{"formula": "monoclinic CsPuSnSe3", "sg": "P21/m, #11", "xc": "r2SCAN+rVV10", "Pu-site μ_spin magnitude (incl. SOC) [Bohr magnetons]": 4.62, "total spin moment M_spin with spin–orbit coupling (SOC) [μB per formula unit]": 4.85}
{"formula": "trigonal Pd2Ag3Au", "sg": "P-3m1, #164", "xc": "r2SCAN", "plasma energy ħω_p [eV]": 5.86, "rms band velocity at the Fermi level [×10⁵ m/s]": 7.46, "figure of merit ρ0λ [×10⁻¹⁶ Ω m²]": 11.9, "lowest Drude plasma frequency [eV]": 5.75, "maximum plasma energy ħω_p [eV]": 5.92, "ρ × λ (best axis) [×10⁻¹⁶ Ω m²]": 11.3}
{"formula": "orthorhombic Sr3MgSiN4", "sg": "Pnna, #52", "xc": "r2SCAN", "r²SCAN energy gap without spin-orbit interaction [eV]": 1.98}
{"formula": "orthorhombic CrAmO3", "sg": "Pnma, #62", "xc": "r2SCAN+U", "effective mass of electrons along the crystallographic c axis [m_e]": 4.9, "effective mass of electrons along the crystallographic a axis [m_e]": 6.7, "electron mass parallel to the b-axis [m_e]": 6.8}
{"formula": "Sc8Zn", "sg": "I4/mmm", "xc": "r2SCAN", "atomic volume [Å3/atom]": 23.6}
{"formula": "MnRu3Si2", "sg": "P4/mmm", "xc": "r2SCAN", "3d orbital population per Mn atom (occupied states)": 5.5, "centroid of the occupied Mn 3d PDOS (EF = 0) [eV]": -2.85, "4d orbital population per Ru atom (occupied states)": 7.6, "centroid of the occupied Ru 4d PDOS (EF = 0) [eV]": -2.95, "3p orbital population per Si atom (occupied states)": 2.6, "centroid of the occupied Si 3p PDOS (EF = 0) [eV]": -5.00}
{"formula": "tetragonal La2Ag3Ga4Al", "sg": "P-4m2, #115", "xc": "r2SCAN", "5d orbital population per La atom (occupied states)": 2.1, "centroid of the occupied La 5d PDOS (EF = 0) [eV]": -2.14, "4f orbital population per La atom (occupied states)": 0.1, "centroid of the occupied La 4f PDOS (EF = 0) [eV]": -1.60, "4d orbital population per Ag atom (occupied states)": 9.7, "centroid of the occupied Ag 4d PDOS (EF = 0) [eV]": -5.40}
{"formula": "C12H8ClNO5S", "sg": "P-1", "xc": "r2SCAN+rVV10", "density-of-states mass of conduction electrons [m_e]": 8.0, "effective conduction band density of states (300 K) [cm^-3]": 5.6e+20, "gap to the next-higher conduction band [eV]": 0.07, "effective mass of holes [m_e]": 8.3, "effective hole mass for density of states calculations [m_e]": 6.1, "effective density of states in the valence band at room temperature [cm^-3]": 3.8e+20}
{"formula": "cubic Sc2Zr2Co3", "sg": "I213, #199", "xc": "r2SCAN", "total magnetic moment per atom [μB per atom]": 0.00}
{"formula": "PdHfF6", "sg": "Fm-3m", "xc": "r2SCAN", "total magnetic moment per atom [μB per atom]": 0.00}
{"formula": "rhombohedral In3CrO6", "sg": "R-3, #148", "xc": "r2SCAN+U", "2p orbital population per O atom (occupied states)": 4.9, "barycentre of the filled part of the O 2p band referenced to the valence band edge Ev [eV]": -2.75}
{"formula": "tetragonal AgHg2GaSe4", "sg": "I-42m, #121", "xc": "HSE06+SOC", "effective density of states in the valence band at room temperature [cm^-3]": 2e+19}